Compound & Symmetry & Theory & Magnetic moment [μB/atom] \\
\hline
Sc$_6$Sb$_5$Se & C2/m & r2SCAN+rVV10 & 0.0 \\
LiCuZn$_4$In$_2$Te$_8$ & P$\bar{4}$2m & r2SCAN+rVV10 & 0.0 \\
Tl$_{16}$La$_{16}$PdTi$_{15}$O$_{64}$ & P4mm & r2SCAN+U+rVV10 & 0.0 \\
Zn$_2$SiO$_4$-I & - & DFT-HSE06 & 0.0 \\
CsLaY$_2$F$_{10}$ & I4/mmm & r2SCAN+rVV10 & 0.0 \\
Hf & Cm & DFT-r2SCAN & 0.0 \\
Zr$_6$CN & P$\bar{3}$1c & DFT-r2SCAN & 0.0 \\
Li$_5$V$_4$O$_{12}$F & P2$_1$/c & r2SCAN+rVV10 & 0.0 \\